DFT results

Q: What does r2SCAN+U give for Al1 Cr1 O4 Zn1 [Imma]?
A: The rigidity modulus is 96 GPa and the modulus of elasticity in tension is 249 GPa.

Task: estimate the r2SCANh result for Bi2 Mo2 O9 [Pbcn].
Answer: calculated band gap 3.36 eV
When Bi2 Mo2 O9 (P21/c) is measured, the optical gap is 2.7 eV (direct transition assumed, diffuse reflectance Tauc plot).

Q: What does Eliashberg theory (on r2SCAN's linear response, with PBEsol's spin-orbit correction) give for Sc2BiO [P4/nmm]?
A: The product λ⟨ω²⟩ of EPC constant and mean square phonon frequency in r2SCAN, with any SOC correction is 273 meV² and the electron-phonon-coupling-weighted log-average phonon energy is 17.8 meV.

Q: What does strained cells' levels (r2SCAN, without spin-orbit coupling) give for NaInS2 [I-42d]?
A: The electron DP constant is 2.1 eV.